DFT results

Task: estimate the rev-vdW-DF2 result for a Bi_Si center in tetragonal GeMoSi (space group I4mm, No. 107) (1 in 9).
Answer: density of states within about 0.4 eV of the Fermi energy 0.217 states/eV per atom

Task: estimate the DFT (PBEsol) result for cubic Mo3Ta (space group Fm-3m, No. 225).
Answer: density of states within about 0.4 eV of the Fermi energy 0.499 states/eV per atom, Drude plasma energy ħω_p averaged over directions 7.358 eV, (ρλ)_avg over directions 7.466 10⁻¹⁶ Ω m² and alloy formation energy referenced to the Im-3m phases of molybdenum and tantalum -117.5 meV/atom

Q: What does DFT (r2SCAN) give for a Si_i^0 center in monoclinic Ge2IrNi7Si6 (space group Pm, No. 6) (32-atom cell)?
A: The density of states within about 0.4 eV of the Fermi energy is 0.286 states/eV per atom.

Task: estimate the DFT (r2SCAN) result for a Ba_Cs center in tetragonal AgCsF3 (space group I4/mcm, No. 140) (1 in 6).
Answer: density of states within about 0.4 eV of the Fermi energy 0.289 states/eV per atom